Calculated properties

HSE predicts that an arsenic atom occupying a sulfur lattice site in KAuCdS2 [P2/c] (1 out of 12) has a lattice constant a of 5.587 Å, a lattice constant b of 6.959 Å, a lattice constant c of 7.284 Å, a mean distance from the doped site to its 3 nearest neighbours of 2.583 Å and a change in volume per atom of 1.313 %.

GGA-PBEsol gives the (100) surface of RbO4Br [Pnma] (4.7 Å film) an ionization energy of 7.54 eV.

HSE predicts that a chlorine atom occupying a silver lattice site in silver tetracyanoborate [P-43m] (1 out of 4) has a theoretical widest gap near the Fermi level of 4.553 eV and a theoretical gap between filled and empty levels of 4.553 eV.

r²SCAN+SOC gives a (10-11)-oriented Pd4Ag surface [R-3m] (thickness t = 9.5 Å) a work function of 4.83 eV.

BLYP gives a neutral Ga-on-Si antisite (5-fold site) in La2Ir4GaSi3 [P-4m2] (30-atom cell, from the pure elements) (remark: doubtful: it includes the strain energy of another functional's geometry) a formation energy of 0.87 eV.

HISS predicts that an iodine atom occupying a tellurium lattice site in CuGa2Te4 [P-42m] (1 out of 16) has a density of states within about 0.4 eV of the Fermi level of 0.362 states/eV per atom.

r²SCAN gives a tin atom occupying a germanium lattice site (site 2 of 2) in Ag4CdGe2S7 [Cc] (1 out of 4) a substitution energy of -0.12 eV.

GGA-PBEsol gives an iron atom occupying a platinum lattice site in BaPtGe3 [I4mm] (1 out of 5) a substitution energy of 1.74 eV.